We ran r2SCAN+U on LaBi$_{8}$Fe$_{7}$B$_{16}$O$_{48}$ [R$\bar{3}$, rhombohedral] and found that its magnetization M is 0.06 μB per atom.
We ran HSE06 on LiHgGaS3 [Cc] and found that its magnetization M is 0.00 μB per atom.
When Ga$_{7}$In$_{8}$SbP$_{16}$ [R3m, rhombohedral] is calculated with r2SCANh, the magnetization M is 0.00 μB per atom.
We ran r²SCAN on BiSbO$_{2}$S [C2/m, monoclinic] and found that its magnetization M is 0.00 μB per atom.